Cr₂Co (Fd3̄m, no. 227) by PET-OMat-S (machine-learned potential) (remark: without LO-TO splitting) → highest phonon wavenumber at q = 0 (without LO–TO splitting) 369 1/cm
SrCa₃O₄ (Pm3̄m, no. 221) by vdW-DF-C09 → volume per atom 14.5 A^3/atom
K4InI3Br2 (C2/m), +3% uniaxial strain along [010] by r2SCAN+D4 (remark: without LO-TO splitting) → highest phonon wavenumber at q = 0 (without LO–TO splitting) 129 1/cm
Hf₂MoIn (P4/mmm, no. 123) by GGA-PBEsol → Debye temperature from elastic wave velocities 273.7 K
HfTa₂Pt₂S₁₀ (C2/m, no. 12) by TM → calculated VBM–CBM gap 0.00 eV
RuO2 (P42/mnm), +1.5% biaxial strain in the (110) plane by HSE06 hybrid DFT → N(E) within ~0.2 eV of E_F 0.180 states/eV per atom, elastic strain energy 10.17 meV atom⁻¹, mean in-plane stress σ_∥ (positive = tensile) 10.34 GPa
gallium niobate (I4₁md, no. 109) by GGA-PBEsol → E_form -2.34 eV per atom
Lu₃N₂ (R3̄m, no. 166) by GGA-PBEsol → ρλ figure of merit for c-axis transport 58.60 10⁻¹⁶ Ω m²
MgSiS₃ (R3̄, no. 148) by HSE06+D3 → mass per unit volume 2.844 g/cm3, mean nearest-neighbour (NN) spacing 2.323 angstrom, unit-cell edge length a 5.963 angstrom, c-axis length 16.90 angstrom, mean distance between the magnesium site and the 3 closest atoms 2.484 angstrom
LaPtBiO₆ (P312, no. 149) by r2SCAN meta-GGA → lowest Γ-point phonon frequency excluding acoustic modes (imaginary reported as negative) 96.08 1/cm
Re₂GaC (P6₃/mmc, no. 194) by PET-OMat-S (machine-learned potential) → volume per atom 12.8 A^3/atom
NbPt₂S₃Se₃ (P3m1, no. 156) by rVV10 → N(E) within ~0.2 eV of E_F 0.317 states/eV per atom, shear modulus (VRH average) 29.18 GPa, aggregate Young's modulus Y (VRH) 72.83 GPa, C11 150.5 GPa, C12 44.64 GPa, C13 26.10 GPa
Ti₂NiSi (P4/mmm, no. 123) by HSE06 hybrid DFT → N(E) within ~0.2 eV of E_F 0.741 states/eV per atom, average Fermi velocity 3.482 10⁵ m/s
TiNbCoAl₅ (P4/mmm, no. 123) by DFT-LDA → N(E) within ~0.2 eV of E_F 0.692 states/eV per atom
TeAsBr (P3m1, no. 156) by rev-vdW-DF2 → bulk modulus 29 GPa
ScW₂Al₄ (I4/mmm, no. 139) by MS2 → E_form -0.25 eV per atom
NbWGe2Si2 (P4mm) by MS-PBEl → volume per atom 14.7 A^3/atom
LuAl2GaN4 (Pmm2) by GGA-PBEsol → volume per atom 12.0 A^3/atom
platinum silicide (C2/m, no. 12) by r2SCAN meta-GGA → N(E) within ~0.2 eV of E_F 0.277 states/eV per atom, average Fermi velocity 11.12 10⁵ m/s, shear modulus (VRH average) 34.19 GPa, aggregate Young's modulus Y (VRH) 96.21 GPa, Hill-averaged Poisson ratio 0.407, polycrystalline longitudinal sound velocity 4.364 km s⁻¹
Ge2STe (Cm), +0.5% biaxial strain in the (001) plane by DFT-LDA → elastic strain energy 0.284 meV atom⁻¹, mean in-plane stress σ_∥ (positive = tensile) 0.389 GPa
Mn₃PtN (P4̄m2, no. 115) by GGA-PBEsol → unit-cell edge length a 3.848 angstrom, c-axis length 3.808 angstrom, mass per unit volume 11.01 g/cm3, mean nearest-neighbour (NN) spacing 2.059 angstrom
Ta₂Nb₃CN₄ (P3m1, no. 156) by GGA-PBEsol → electron-phonon resistivity at 300 K 21.8 μΩ-cm
Rb₂K₂Au₄SeS₃ (Imm2, no. 44) by r2SCAN meta-GGA (remark: doubtful: two programs disagree under PBEsol) → mean nearest-neighbour (NN) distance of sulfur for a coordination number of 2 2.320 angstrom
Ba₄Tl₃InSb₄ (Cm, no. 8) by GGA-PBEsol (remark: doubtful) → static dielectric constant κ 18.8
HfTaCS (P6̄m2, no. 187) by GGA-PBEsol → E_form -1.15 eV per atom
CaMg₃Se₄ (Cm, no. 8), -1.2% axial strain in the [010] direction by HSE12s → calculated VBM–CBM gap 3.59 eV
D019 WCo₃ (P6₃/mmc, no. 194), under biaxial strain of -1.5% in the (101̄0) plane by EAM (force field) → lowest Γ-point phonon frequency excluding acoustic modes (imaginary reported as negative) -58.95 1/cm
CoW (Pm3̄m, no. 221) by HLE17 (remark: not the ground state; doubtful) → average Fermi velocity 5.100 10⁵ m/s
Hg₃CdSe₄ (R3m, no. 160) by r2SCAN+D3(BJ)-ATM → volume per atom 29.0 A^3/atom
AuBO2 (Fmmm) by HSE12s → volume per atom 14.3 A^3/atom
Ca₂ScTaO₆ (P4/mmm, no. 123) by LAK → calculated VBM–CBM gap 3.56 eV
Ca₄Ag₃AuP₄ (Imm2, no. 44) by mBEEF → E_form -0.86 eV per atom